| formula | system | theory | remark | initial-state contribution to the O 1s binding energy shift from the average over O atoms in the defect-free film [eV] | change in the atom's initial-state O 1s binding energy on introducing the defect [eV] |
|---|---|---|---|---|---|
| a-InGaZnO4 at a low density of 5.24 g/cm³ | O atom (bonded to 2 In, 1 Ga and 1 Zn; 3.42 Å from the defect) at interstitial H (charge +1; as a hydroxyl; nearest metals In at 2.6 Å, In at 2.7 Å, Ga at 3.0 Å, Ga at 3.1 Å and Zn at 3.1 Å) | DFT (r2SCAN) | not checked against measurements; a learned potential made the glass; without the cell's charged background, about 0.2 eV higher per unit of positive charge; with the core hole its sign may differ | 0.14 | 0.05 |